Simulation summary

crystal	symmetry	system	theory	remark	formation energy [eV/atom]	experiment
Ti2P	Pnma, orthorhombic	-	r2SCAN+rVV10	doubtful: it includes the strain energy of another functional's geometry	-1.19	-
Sn2C	Fm-3m	-	DFT-PBEsol	-	1.33	-
Ca2PbCl6	P-31c, trigonal	-	DFT-r2SCAN	doubtful: it includes the strain energy of another functional's geometry	-2.24	-
Y2Co5P2	P4/mmm, tetragonal	-	DFT-HSE06	doubtful: it relaxed to a cell whose proportions differ from the given one's by over 8%	-0.57	-
ordered Ga0.6In0.4P0.4Sb0.6	I-4m2, tetragonal	-	SevenNet-l3i5 (machine-learned potential)	-	-0.18	-
Pb3HgZn3S7	R3m, rhombohedral	-	DFT-PBEsol	-	-0.44	-
Mn3N	P-6m2	-	DFT (LDA)	doubtful: it includes the strain energy of another functional's geometry	-0.48	Mn3N (phase not stated): formation enthalpy = -31.2 kcal/mol (298 K)
Al6N2P3As	Cm, monoclinic	-	DFT-r2SCAN	-	-0.79	-
LiAg2VS3Se	Cm, monoclinic	-	DFT-PBEsol	-	-0.60	-
MgVN2	R-3m, rhombohedral	FM state	DFT (LDA)	doubtful: it includes the strain energy of another functional's geometry	-1.34	-
Sc2FeSn4Ge2	I4/mmm	-	DFT (LDA)	doubtful: it includes the strain energy of another functional's geometry	-0.25	-
Mo3Ta5	P4/mmm, tetragonal	-	DFT (LDA)	-	-0.16	-
YLuIn2O6	P-3m1, trigonal	-	DFT-r2SCAN	-	-2.85	-
Mn2Fe3Co2	I4mm, tetragonal	-	PET-OMat-S (machine-learned potential)	-	0.04	-
NaSrRhF6	P312, trigonal	-	AM05	doubtful: it includes the strain energy of another functional's geometry	-2.57	-
CsBiH	C2/m, monoclinic	-	DFT-HSE06	-	-0.20	-
ordered In0.2Ga0.8P	Cm, monoclinic	-	DFT-HSE06	-	-0.46	-
Ba2LaSbO6	Fm-3m, cubic	-	DFT-HSE06	doubtful: it includes the strain energy of another functional's geometry	-2.72	-
ordered YTe0.5S0.5	R3m, rhombohedral	-	PET-MAD-S 1.6 (machine-learned potential)	-	-1.93	-
Pt4PdNi	Cmmm, orthorhombic	-	SOGGA	doubtful: it includes the strain energy of another functional's geometry	0.06	-
Sr4AuZn3	Pmm2	-	vdW-DF2	-	-0.55	-
MgCd2Sc6Pb3	C2/m	-	DFT-HSE06	-	-0.36	-
ReNbS4	R3m, rhombohedral	-	rev-vdW-DF2	-	-0.84	-
LaZrAgN	Cmcm, orthorhombic	-	DFT-PBEsol	-	-1.04	-
HfAuSi2	P4/nmm, tetragonal	-	SevenNet-l3i5 (machine-learned potential)	-	-0.38	-
IrNi3Co6Al2	P3m1, trigonal	-	DFT-PBEsol	-	-0.10	-
K2MgI4	Cmmm	-	DFT-HSE06	-	-1.48	-
Si6H12N3OP	R3m, rhombohedral	-	rVV10	-	-0.30	-
ordered BaSrSi0.5Ge0.5	P-4m2, tetragonal	-	vdW-DF-C09	-	-0.50	-
KVHFI2	Pmmm	-	DFT-PBEsol	-	-1.15	-
Y3RuPb3Ge2	P-62m, hexagonal	-	DFT-r2SCAN	-	-0.51	-
K2CN2	C2/m, monoclinic	-	optB86b-vdW	-	-0.62	-